Computed values

Formula & Space group & System & Method & Remark & Result \\
\hline
alpha-GaN & - & nitrogen self-interstitial, charge -1, Cs symmetry, local vibrational mode: the 4th highest of 5, in a phonon gap & r²SCAN & its lab check passed, but had no case like this & harmonic ¹⁴N → ¹⁵N isotope shift for the defect N atom -5.2 1/cm \\
alpha-quartz SiO2 & P3221 & B on Si's site next to Mg on Si's site, charge -1, C1 symmetry, local vibrational mode: the highest of 4 & r²SCAN & its lab check passed, but had no case like this & change in harmonic wavenumber when the defect's boron-11 atom is replaced by boron-10 38.4 1/cm; change in harmonic vibrational frequency on ¹⁸O labelling of one ¹⁶O lying 1.36 Å from the B of the defect -13.3 1/cm \\
HfO$_2$ & Pca2$_1$ & fluorine at the oxygen position complexed with hydrogen in an interstitial position, charge 0, at a 3-fold site of O, C1 symmetry, local vibrational mode: the 2nd highest of 3 & r²SCAN & - & deuterium isotopic shift Δν in the harmonic approximation (D substituted for the defect H) -339.1 1/cm; harmonic isotopic frequency ratio ω_H/ω$_D$ (D substituted for the H atom of the defect) 1.372 \\
4H-SiC & - & scandium at the silicon position complexed with hydrogen in an interstitial position, 4H polytype, charge -2, Cs symmetry, local vibrational mode: the highest of 3, mainly a stretch of Sc-H & r²SCAN & - & deuterium isotopic shift Δν in the harmonic approximation (D substituted for the defect H) -479.2 1/cm; harmonic isotopic frequency ratio ω_H/ω$_D$ (D substituted for the H atom of the defect) 1.395 \\
diamond cubic Si & Fd-3m & Pt on Si's site next to interstitial H, charge -1, C1 but nearly Cs symmetry, local vibrational mode: the highest of 3, mainly a stretch of Pt-H & r²SCAN & the ground state's spin is unsure & deuterium isotopic shift Δν in the harmonic approximation (D substituted for the defect H) -585.2 1/cm; harmonic isotopic frequency ratio ω_H/ω$_D$ (D substituted for the H atom of the defect) 1.411 \\